First-principles data

* Hg2Cd4SeTe5 in P3m1, #156: revPBE0 calculated band gap Eg 1.38 eV
* pyrochlore lutetium stannate: DFT-r2SCAN mean atomic volume 12.4 Å^3/atom
* Pb3ZnS3Te in R3m, #160: DFT-r2SCAN mean atomic volume 29.0 Å^3/atom
* Sn3STe5 in P3m1, #156: DFT (LDA) mean atomic volume 27.6 Å^3/atom
* V4Nb3 in I4/mmm, #139: DFT-PBEsol C33 265.0 GPa, C44 7.40 GPa, Voigt-Reuss-Hill Poisson ratio ν_VRH 0.455, vL (polycrystal) 5.229 km s⁻¹, S-wave velocity of the polycrystalline material 1.504 km s⁻¹, elastic Debye temperature θD 207.2 K
* Cs2TeI3Cl3 in Fmm2, #42: DFT-r2SCAN mh* (harmonic average over directions) 1.285 m_e
* RbCdP in P-6m2: PET-OMAD-S (machine-learned potential) VRH shear modulus G 17.66 GPa, aggregate Young's modulus Y (VRH) 44.24 GPa, C11 83.07 GPa, C12 33.47 GPa, C13 7.40 GPa, C33 37.45 GPa
* BeZn2STe2 in P63mc, +3% biaxial strain in the (11-20) plane: HSE12s calculated band gap Eg 1.20 eV
* Nb4AlC2As in P-6m2, #187: DFT-PBEsol incompressibility 196 GPa
* RhPt2Sn2 in P-3m1, #164, on the lattice of RhPt2Ga2: DFT-r2SCAN DOS near EF (about ±0.2 eV) 0.572 states/eV per atom
* strontium hafnium oxide in C2/m, #12: DFT-r2SCAN density 6.910 g/cm³, mean nearest-neighbour (NN) spacing 2.099 angstrom, length of lattice vector b 3.871 angstrom, c-axis length 6.762 angstrom, ∠(a, c) of the conventional cell 96.54 °, Hf–neighbour distance averaged over the 6 closest atoms 2.110 angstrom [lab value: SrHfO3 (perovskite): density = 7.74 g/cm³ (from unit-cell volume)]
* BaCuSn in P-6m2, #187: OFR2 DOS near EF (about ±0.2 eV) 0.811 states/eV per atom, mean carrier speed at the Fermi energy 3.704 10⁵ m/s